| Crystal | Symmetry | Case | Theory | Remark | Highest zone-center phonon frequency [cm⁻¹] |
|---|---|---|---|---|---|
| AsAuSr | P6₃/mmc | (10-10) in-plane biaxial strain of +3%, no out-of-plane cell relaxation | DFT (PBE) | without LO-TO splitting | 132 |